First-principles data

SiH2Cl2 adsorbed on Si-terminated CoSi2(111) with 4.0 Cp groups per nm² adsorbed beforehand, in-plane cell area 1.49 nm² by optB88-vdW//rev-vdW-DF2 (remark: the same calculation in rev-vdW-DF2 missed its lab check on clean surfaces; the layer has a lower arrangement that the search missed; the clean surface's cell may differ in width) -> ΔE_ads relative to the clean surface (positive = weaker adsorption) -0.13 eV
adsorbed (CH3)3CNH2 on Me-amd-precovered (2.5 nm⁻²) Rh(111), 1.57 nm² cell, Me-amd: N,N'-dimethylacetamidinate by rev-vdW-DF2 (remark: this method missed its lab check on clean surfaces; the clean surface's cell may differ in width) -> ΔE_ads relative to the clean surface (positive = weaker adsorption) 0.37 eV